{"formula": "(100) Fe8Co surface", "sg": "I4/mmm", "xc": "r2SCAN", "surface energy [J/m²]": 2.5}
{"formula": "(01-13) Ta3Cr8Al surface", "sg": "P3m1", "case": "without spin polarization", "xc": "r2SCAN", "surface energy [J/m²]": 3.2}
{"formula": "SrZnBi2", "sg": "I4/mmm", "case": "(114) surface", "xc": "PBEsol", "surface energy [J/m²]": 0.6}
{"formula": "(21-31) SmAg2Zn3 surface", "sg": "P6/mmm", "xc": "r2SCAN", "surface energy [J/m²]": 1.2}
{"formula": "Ni2TiO4 (nickel orthotitanate)", "sg": "Fd-3m", "case": "(210) face", "xc": "r2SCAN", "remark": "may be polar", "surface energy [J/m²]": 1.7}
{"formula": "(310) ScTi4N5 surface", "sg": "I4/m", "xc": "r2SCAN", "surface energy [J/m²]": 1.5}
{"formula": "(130) Sc4Pd2In5 surface", "sg": "Pbam", "xc": "r2SCAN", "surface energy [J/m²]": 1.2}
{"formula": "Cu2ZnSiSe2S2", "sg": "C2", "case": "(10-1) surface", "xc": "r2SCAN", "surface energy [J/m²]": 0.6}
{"formula": "Zr2FeNi6", "sg": "C2/m", "case": "(130) surface", "xc": "r2SCAN", "surface energy [J/m²]": 2.4}
{"formula": "(21-31) SrCu3Si2 surface", "sg": "P6/mmm", "xc": "r2SCAN", "surface energy [J/m²]": 0.8}
{"formula": "(001) Ti3PdAl4 surface", "sg": "P4/mmm", "xc": "r2SCAN", "surface energy [J/m²]": 2.1}
{"formula": "Sc2RhAl", "sg": "Fm-3m", "case": "(311) surface", "xc": "r2SCAN", "surface energy [J/m²]": 1.5}
{"formula": "NaAsTeO6", "sg": "P-31c", "case": "(0001) surface", "xc": "r2SCAN", "remark": "may be polar", "surface energy [J/m²]": 1.0}
{"formula": "(001) Mg3Ag2 surface", "sg": "I4/mmm", "xc": "r2SCAN", "surface energy [J/m²]": 0.8}
{"formula": "(111) YRu2SiC surface", "sg": "Cmcm", "xc": "r2SCAN", "surface energy [J/m²]": 2.1}
{"formula": "(010) Nb3Pd surface", "sg": "Cmmm", "xc": "r2SCAN", "surface energy [J/m²]": 2.2}